Calculated properties

hexagonal close-packed Ar by rVV10 (remark: doubtful) → orientationally averaged effective hole mass (harmonic average) 2.534 m_0
Ag3PS4 in Pmn2_1, -2.4% uniaxial strain along [010] by r²SCAN → orientationally averaged effective hole mass (harmonic average) 0.845 m_0, strain energy Es 0.803 meV/atom, longitudinal stress in uniaxial tension (+) or compression (−) -0.504 GPa
CI3F in Pnma, at 1.5 GPa by r²SCAN+D3(BJ) (remark: doubtful) → orientationally averaged effective hole mass (harmonic average) 0.982 m_0
As2SO2 in C2 by DFT-LDA → orientationally averaged effective hole mass (harmonic average) 1.025 m_0
LiCa2AgCl6 in R3, -1% biaxial strain in the (0001) plane by r²SCAN (remark: doubtful) → orientationally averaged effective hole mass (harmonic average) 4.218 m_0
Mg6Zn4Se2TeS7 in Pm by GGA-PBEsol → orientationally averaged effective hole mass (harmonic average) 0.513 m_0
C3H3BrN2O3 in P2_1/m, +0.5% biaxial strain in the (100) plane by r²SCAN+D3(BJ) (remark: doubtful) → orientationally averaged effective hole mass (harmonic average) 2.825 m_0
Be4FeSn in F-43m by LAK → orientationally averaged effective hole mass (harmonic average) 0.469 m_0